Calculated properties

We ran r²SCAN on CaRu₂SiAs [I4mm] and found that its resistivity times mean free path along worst axis is 16.9 ×10⁻¹⁶ Ω m².
When CoIr intermetallic [R3̄m] is calculated with r²SCAN, the resistivity times mean free path along worst axis is 15.1 ×10⁻¹⁶ Ω m².
We ran r²SCAN on nickel palladium germanide (NiPd₂Ge₄) [R3̄m] and found that its resistivity times mean free path along worst axis is 22.5 ×10⁻¹⁶ Ω m².
When Ti₃AsN₂ [P6₃/mmc] is calculated with r²SCAN, the resistivity times mean free path along worst axis is 11.3 ×10⁻¹⁶ Ω m².